crystal	method	work per unit area to separate the interface into two free surfaces [J/m2]	shortest distance across the interface [Å]	interface dipole (ID) [eV]
tetragonal Ba2ZnN2 (110)/tetragonal silver indium sulfide (101) junction	r2SCAN+rVV10	1.38	2.14	-2.74